| Crystal | System | Method | Remark | IP_vert [eV] | Adiabatic ionization energy (AIE) [eV] |
|---|---|---|---|---|---|
| gaseous BMe2Ph | name: dimethyl(phenyl)borane | B2GP-PLYP-D3(BJ)//ωB97X-D3(BJ) | not checked against measurements | 9.21 | 8.80 |